## the transition state in the aqueous cleavage of the Ta-O bond of TaO(OH)2-OTaO(OH)2 (a cluster model of Ta2O5) by acid hydrolysis with H3O⁺, no further explicit waters, etchant at 1 mol/L, hydrolysis; at this point: Ta-O breaks
ωB97M-V/SMD//B3LYP-D4 results
Wiberg bond order (WBO) of the tantalum–oxygen bond to the leaving group: 0.07
intrinsic atomic orbital (IAO) charge on the Ta center: 2.13 e
leaving O atom charge (IAO): -0.78 e

## second transition state in the aqueous cleavage of the Ta-O bond of TaO(OH)2-OTaO(OH)2 (a cluster model of Ta2O5) by acetic acid, 3 further explicit waters, etchant at 1 mol/L, a path on which the metal first binds the new group; at this point: H transfer
ωB97M-V/SMD//B3LYP-D4 results
Wiberg bond order (WBO) of the tantalum–oxygen bond to the leaving group: 0.51
intrinsic atomic orbital (IAO) charge on the Ta center: 1.99 e
leaving O atom charge (IAO): -0.84 e

## second transition state in the aqueous cleavage of the Ta-O bond of TaO(OH)2-OTaO(OH)2 (a cluster model of Ta2O5) by NH2OH (by its O), 3 further explicit waters, etchant at 1 mol/L, a path on which the metal first binds the new group; at this point: H transfer
ωB97M-V/SMD//B3LYP-D4 results
Wiberg bond order (WBO) of the tantalum–oxygen bond to the leaving group: 0.62
intrinsic atomic orbital (IAO) charge on the Ta center: 1.99 e
leaving O atom charge (IAO): -0.82 e

## second saddle point on the path by which F⁻ cleaves the Ta–O bond of the Ta2O5 model compound TaO(OH)2-OTaO(OH)2 in water, 3 further explicit waters, etchant at 1 mol/L, a path on which the metal first binds the new group; at this point: Ta-O breaks
ωB97M-V/SMD//B3LYP-D4 results
Wiberg bond order (WBO) of the tantalum–oxygen bond to the leaving group: 0.04
intrinsic atomic orbital (IAO) charge on the Ta center: 1.98 e
leaving O atom charge (IAO): -0.84 e

## the first transition state in the aqueous cleavage of the Ta-O bond of TaO(OH)2-OTaO(OH)2 (a cluster model of Ta2O5) by HF2⁻, 3 further explicit waters, etchant at 1 mol/L, a path on which the metal first binds the new group; at this point: Ta-F forms and H transfer
ωB97M-V/SMD//B3LYP-D4 results
Wiberg bond order (WBO) of the tantalum–oxygen bond to the leaving group: 0.89
intrinsic atomic orbital (IAO) charge on the Ta center: 1.91 e
leaving O atom charge (IAO): -0.82 e
Wiberg index for the partially formed Ta-F bond: 0.05